Simulation summary

Crystal	Case	Functional	Remark	⁶⁷Zn principal hyperfine coupling constant (smallest in magnitude) [MHz]	⁶⁷Zn principal hyperfine coupling constant (intermediate in magnitude) [MHz]	⁶⁷Zn principal hyperfine coupling constant (largest in magnitude) [MHz]
wurtzite ZnO	S–vacancy defect pair (S_O–V_Zn), charge -1, spin 1/2, about Cs symmetry, nucleus: Zn with 3 O at 1.94 to 1.96 Å and 1 S at 2.31 Å, 2.31 Å from the atom with the most spin	hybrid DFT (HSE06)	this charge is never the stable one; the isotropic part lacks core polarization	-1.79	-8.70	-8.82